Computed values

1. zinc-blende GaAs (space group F-43m), Si on As's site next to Si on As's site, charge -1, spin 1/2, about C2v symmetry: DD-PBE0 on HSE06 geometries (remark: probably depends on the cell's size) total spin population on the As atoms 0.53 electrons, total spin population on the Ga atoms 0.24 electrons, total spin population on the Si atoms 0.23 electrons
2. alpha-GaN, As_{N}–Mg_{Ga} pair, charge 0, spin 1/2, about C3v symmetry: DFT-HSE06 total spin population on the As atoms 0.53 electrons, total spin population on the Ga atoms 0.06 electrons, total spin population on the Mg atoms 0.06 electrons, total spin population on the N atoms 0.36 electrons